We ran PBEsol on InS (Pnnm) and found that its wavenumber of the lowest-lying optical phonon at the Brillouin zone centre (negative if imaginary) is 40.76 cm⁻¹, its orientationally averaged electronic relative permittivity εr,∞ is 10.51 and its zero-frequency electronic refractive index (directional average) is 3.242.
We ran PET-OMat-S (machine-learned potential) on GaNbTiC (P-6m2) (remark: without LO-TO splitting) and found that its highest-frequency Γ mode without LO–TO splitting is 643 cm⁻¹.